First-principles data

Within r²SCAN+rVV10, an Au_Ni center (11-fold site) in hexagonal Ni6HfGe4 (P-6m2) (sublattice concentration 1/18) is found to have a ΔE_sub of 1.25 eV.
Within PBEsol+U, the (100) surface of SrCaCr2O8 (I-4m2) (3.7 Å film) is found to have an ionization energy of 6.90 eV.
A neutral Fe_Co center in rhombohedral Fe4CoAl2 (R-3m) (28-atom supercell) was studied in HSE06, where its average DOS within approximately ±0.4 eV of the Fermi level equals 0.360 states/eV per atom, its spin polarization ratio near the Fermi energy equals -30.50 %, its net magnetic moment of the simulation cell (spin only) equals 47.73 μB and its highest spin moment of any atom equals 2.937 μB.
A neutral v_Ga center (next to 2 Ga and 4 Zn) in rhombohedral Zn3Ga5 (R-3m) (32-atom supercell) was studied in LDA, where its average DOS within approximately ±0.4 eV of the Fermi level equals 0.352 states/eV per atom.